[one-shot HSE06 on r²SCAN+rVV10 orbitals and geometries] polar o-phase (Pca21) HfO2 (001) film with 6 layers of metal ions and vacuum on both sides, polar axis c, with 1 × (3 O replaced by 2 N) on each face per 26 Å² cell, faces named by its polarization as cut (remark: not checked against measurements; the film left that phase as it relaxed, and what it became depends on the search): surface excess energy per unit area, averaged over the top and bottom surfaces and referenced to the crystal and free NH3 and H2O at 0 K = 4.604 J/m^2, energy with respect to the bulk monoclinic (P21/c) phase and isolated NH3 and H2O molecules at 0 K = 1326.8 meV per cation
[r²SCAN on r²SCAN+rVV10 geometries] a free-standing (001) film of 6 cation layers cut from polar orthorhombic (Pca21) ZrO2, polar axis c, 1×2 cell, with 1 × (F⁻ added on the positive face and O replaced by F on the negative face) per 53 Å² cell (remark: not checked against measurements; includes the effect of the field from its faces' net charge): surface excess energy per unit area, averaged over the top and bottom surfaces and referenced to the crystal and free HF and H2O at 0 K = 1.331 J/m^2, energy with respect to the bulk monoclinic (P21/c) phase and isolated HF and H2O molecules at 0 K = 419.6 meV per cation
[one-shot HSE06 on r²SCAN+rVV10 orbitals and geometries] a free-standing (101) film of 8 cation layers cut from polar orthorhombic (Pca21) Hf0.5Zr0.5O2, polar axis c, Hf and Zr in alternate planes, at +1.5% biaxial strain, bare (remark: not checked against measurements; includes the effect of the field from its faces' net charge; it may have no barrier to the lower form; only metastable): surface excess energy per unit area, averaged over both sides and referenced to the equally strained crystal = 1.701 J/m^2, energy relative to the unstrained bulk monoclinic (P21/c) phase = 586.4 meV per cation